Simulation summary

## monoclinic HfO2 (P21/c), pair made of a Si-on-Hf substitution and an Y-on-Hf substitution, charge 0, spin 1/2, about C1 symmetry, nucleus: O with 3 Hf at 2.12 to 2.16 Å and 1 O at 2.13 Å, with the most spin
PBEsol on HSE06 geometries results
remark: a lower, rearranged state exists
isotropic ¹⁷O hyperfine coupling a: -51.8 MHz
axial ¹⁷O hyperfine coupling b (A∥ = a + 2b): -71.7 MHz
quadrupole coupling eQVzz/h of ¹⁷O: -5.91 MHz
net spin on the atom (in its Voronoi cell): 0.450 electrons

## the gas-phase dissociative ionization e⁻ + GaCl2(NC4H8) → GaCl2 + NC4H8⁺ (rearranged) + 2 e⁻, ligand: pyrrolidino
CCSD(T)//ωB97X-D3(BJ) results
remark: not checked against measurements
thermochemical threshold energy at 0 K: 8.51 eV

## HfZrO4 (Pc), Al-on-Zr substitution, M_tot = 1 μ_B at q = 0, M_tot = 0 μ_B at q = -1
DD-r²SCAN results
remark: the same atoms are lower as another defect; such barriers missed their lab check, and real ones can be far lower
classical capture barrier from the configuration-coordinate curves (electron capture at charge 0): 2.09 eV
Marcus capture barrier (electron capture at charge 0): 1.99 eV

## hydroxylated anatase TiO2(001), with 4.7 terminal OH per nm², C atom (in C7H20NSi, which has no bond to the surface; bonded to 2 H, N and C; one of 2 alike) of reacted SiMe3(NEt2) (turned into C7H20NSi (with H from the slab, with no bond to the surface)), coverage 0.78 per nm²
r²SCAN ΔSCF on r²SCAN+rVV10 geometries results
remark: not checked against measurements; the real surface's full reconstruction is left out; other products may be lower
core-level C 1s binding-energy shift (relative to C bonded to 2 H, N and C in gaseous SiMe3(NEt2)): 1.09 eV
initial-state part of the C 1s shift (relative to C bonded to 2 H, N and C in gaseous SiMe3(NEt2)): 2.06 eV
final-state (screening) part of the C 1s shift (relative to C bonded to 2 H, N and C in gaseous SiMe3(NEt2)): -0.97 eV

## the reaction Cu(P(CH3)3)(acac)* → Cu(CH3C(O)CHC(CH2)O)(P(CH3)3)* + H* on Cu(111), acac: acetylacetonate
rev-vdW-DF2 results
remark: this method puts whole depositions too far uphill
reaction energy (each species adsorbed separately): 0.33 eV

## the reaction Al(N(CH3)2)2(EtCp)* → Al(N(CH3)2)(EtCp)* + N(CH3)2* on Al-terminated Ni2Al3(10-11)
r²SCAN+rVV10//rev-vdW-DF2 results
remark: the same calculation in rev-vdW-DF2 missed its lab check; the barrier may be far too high, as the path may not begin at the reactant's lowest pose
energy of the transition state relative to the gas-phase reactant: -2.70 eV

## AlN, pair made of a Hf-on-Al substitution and a Hf-on-Al substitution, lowest formation energy configuration for each q
r²SCAN results
remark: the spin is unsure; not checked against measurements
transition level above valence band (0/-1): 4.45 eV
pressure coefficient of the transition level's height above the valence band (0/-1): 17 meV/GPa
pressure coefficient of the transition level's depth below the conduction band (0/-1): 26 meV/GPa

## PdSi (Pnma), freestanding 0.99-nm-diameter nanowire oriented along the [010] direction, modeled as a periodic Pd9Si9 cell of 18 atoms
r²SCAN results
remark: this method missed its lab check on elements' work functions
work function: 4.62 eV

## lanthanum-doped ZrO2, antipolar orthorhombic phase (Pbca), 6.25% of cation sites doped, 1.56% of oxygen sites vacant as compensation, Zr30La2O63 SQS supercell, one configuration, matched to the polar phase's (111) plane at +2% biaxial strain, own lowest-energy orientation
HSE06 on r²SCAN+rVV10 geometries results
remark: not checked against measurements
energy relative to the polar Pca21 film: 2.3 meV per formula unit

## bare La2O3(0001) in its hexagonal polymorph, ordered monolayer of the carboxylic acid C13H26O2 (R-COOH → RCOO* + H*, R = dodecyl, H* on a surface anion), coverage 3.74 molecules nm⁻², 2 per surface cell
rev-vdW-DF2 results
remark: includes a rearrangement of the surface
number of gauche bonds in the tails: 0 per cell
mean number of bonds to the surface: 3.5 per molecule
mean bond length from the molecule's O to the surface's La: 2.77 Å

## wet-etch step in which HBr in water breaks the In-Sb bond of the InSb cluster model In(OH)2(H2O)-SbH2, extra explicit H2O: 3, etchant: 1 M and pre-associated, path: alternative to the lowest found, first step: metal binds the incoming group
LC-ωPBE-D3(BJ)/SMD//B3LYP-D4 results
remark: this method missed its lab check; the metal has fewer neighbors than in many solids, so may react far more easily than its film; the metal may hold too few waters; ωB97M-V's barriers on metals are below measured ones
Gibbs energy barrier at 25 °C (largest rise from the reactants or any minimum reached first): 134.3 kJ/mol

## bare Ge(100), with buckled dimers (p(2×2)), C atom (in C4H13N2Si; bonded to 3 H and N; one of 4 alike) of the adsorbed product of the step SiH(NMe2)3 → SiH(NMe2)2* + NMe2*, coverage 0.78 per nm²
r²SCAN on r²SCAN+rVV10 geometries results
remark: the product may have lower forms
Bader charge of C (ground state): 0.34 e
Bader charge of C (with the core hole, counting its charge): -0.81 e
adsorbate's gain of Bader electrons with the core hole (which overstates the charge transfer): 0.28
range of the initial-state C 1s shifts over the like atoms (highest less lowest): 0.26 eV

## α-cristobalite SiO2(101) slab bearing 4.9 single silanols (≡Si-OH) per square nanometer of surface, band of the O-H stretch of hydrogen-bonded OH bonded to Si (the higher in wavenumber of 2 such; one mode per cell) at the reacting site after the step O-MoCl4* + H2O → O-MoCl3(OH)* + HCl (earlier: MoCl5 binds at O-H and loses Cl as HCl), 1.6 nm² surface cell
r²SCAN+rVV10 results
remark: not checked against measurements; the product may have lower forms
infrared intensity (per cell, field normal to the surface): 130 km/mol

## ScAl7N8 (Cm), Se on N's site, an ordered alloy, on the 2a site with 4 Al neighbours at a mean 1.94 Å
r²SCAN results
unpaired electrons (charge +1): 0.0
unpaired electrons (charge 0): 1

## O-deficient site (V_O) with added N close to the a-ZrO2/a-SiO2 interface, 0.3 Å into the a-ZrO2 from interface 1
TASK results
remark: one site in one model; a metastable level in HSE06; the same calculation in HSE06 missed its lab check
transition level above valence band of amorphous ZrO2 (+1/0): 1.03 eV
transition level above valence band of amorphous ZrO2 (0/-1): 1.02 eV

## cubic diamond (C), substitutional Ca, charge state +2, 2 unpaired electrons, free-carrier scattering neglected, defect concentration 1 × 10²⁰ cm⁻³
HSE06 (partly with r²SCAN force constants) + T-matrix and Boltzmann transport results
remark: the same calculation in r2SCAN missed its lab check on dopants that give free carriers; leaves out scattering by the defect's spin or reorientation; may not be converged in the phonon mesh; rough, as its spin state depends on the k-points
lattice thermal conductivity at 200 K: 693 W/(m K)
lattice thermal conductivity at 400 K: 457 W/(m K)
lattice thermal conductivity at 600 K: 405 W/(m K)

## bixbyite (Ia-3) Y2O3 with a hydroxylated (111) face carrying bridging OH at an areal density of 3.1 nm⁻², O atom (in C5H7O2; bonded to C, and to 2 Y of the surface) of reacted acetylacetone (enol) (split into C5H7O2 (on Y) and H (on O)), surface coverage 0.52 nm⁻²
HSE06 ΔSCF on r²SCAN+rVV10 geometries results
remark: not checked against measurements; other products may be lower
core-level O 1s binding-energy shift (relative to O bonded to C in gaseous Hacac): -1.51 eV

## amorphous In-Ga-Zn oxide (In:Ga:Zn = 3:2:1), O atom (bonded to 2 In, 1 Ga and 1 Zn; 2.90 Å from the defect) at interstitial H (charge +1; as a hydroxyl; nearest metals In at 2.5 Å, Zn at 2.5 Å, Zn at 2.8 Å, In at 2.9 Å and In at 3.0 Å)
r²SCAN results
remark: such values missed their lab check; a learned potential made the glass
quadrupole coupling C_Q of ¹⁷O: -2.13 MHz
field-gradient asymmetry η: 0.83

## a-In-Zn-O (cation ratio In:Zn = 2:1), O atom (bonded to 3 In and 1 Zn at 1.98 to 2.22 Å), quenched, defect-free, sample ID 8
r²SCAN results
remark: such values missed their lab check; a learned potential made the glass
quadrupole coupling C_Q of ¹⁷O: -2.08 MHz
field-gradient asymmetry η: 0.82

## zinc-blende ZnSe (F-43m), vacancy of Se next to a vacancy of Se, charge +2, atom: Zn with 3 Se at 2.36 to 2.38 Å, 3.1 Å from the defect
PBEsol ΔSCF on r²SCAN geometries results
remark: such values missed their lab check, which had only other elements
core-level Zn 2p binding-energy shift (relative to the perfect crystal): 1.12 eV

## bare Ru(0001), surface Ru atom (bonded to 9 Ru, and to Ti of the adsorbate; level with the adsorbate-free surface's top heavy atom) beside intact adsorbed TiI4, coverage 0.99 per nm²
r²SCAN+rVV10 results
remark: partly dissociated, with a bond stretched by over 18%; at best metastable, as a reacted form is lower
shortest bond length Ru-Ru: 2.60 Å
longest bond length Ru-Ru: 2.74 Å
bond length Ru-Ti (to the adsorbate): 2.15 Å

## the intermediate in the aqueous oxidation of the Si-H bond of SiH2(CH3)-H (a cluster model of hydrogen-rich SiC or SiCO) by peracetic acid, 3 further explicit waters, etchant at 1 mol/L, multistep oxidation; at this point: adduct
ωB97M-V/SMD//B3LYP-D4 results
Si-H Wiberg bond order (bond to the leaving group): 0.88
intrinsic atomic orbital charge on the central Si: 0.89 e
intrinsic atomic orbital charge on the leaving H: -0.20 e
Si-O Wiberg bond order (new bond): 0.31

## insertion AlCl3(g) + GeH2(g) → Al(GeH2Cl)Cl2(g)
ωB97M-V//ωB97X-D3(BJ) results
remark: the bond is only partly broken in the product
reaction enthalpy at 298 K: -112.6 kJ/mol
Gibbs energy of reaction at 100 °C and 1 bar: -57.5 kJ/mol
Gibbs energy of reaction at 200 °C and 1 bar: -42.4 kJ/mol
Gibbs energy of reaction at 300 °C and 1 bar: -27.5 kJ/mol
Gibbs energy of reaction at 400 °C and 1 bar: -12.7 kJ/mol

## Si, pair made of substitutional Pt and a F interstitial, μ_tot(q = +1) = 0 μB, μ_tot(q = 0) = 1 μB, q = +1 in a metastable atomic configuration
HISS results
remark: such values missed their lab check
emission width at 0 K (electron capture at charge +1): 0.12 eV
emission width at 0 K (hole capture at charge 0): 0.13 eV